First-principles data

[AM05] InCuNiTi in F-43m, cubic: density of states within about 0.2 eV of the Fermi level = 0.490 states/eV per atom, mean Fermi velocity = 3.067 10⁵ m/s
[HSE06] K2RbTeF in P4/mmm, tetragonal: calculated band gap = 3.06 eV
[r²SCAN+SOC] Sn2Ir2Mg in P-3m1, trigonal: volume = 18.8 Å³/atom
[GGA-PBEsol] Li2Ni3Ba in P6/mmm, hexagonal (remark: without LO-TO splitting): top optical phonon = 437 cm-1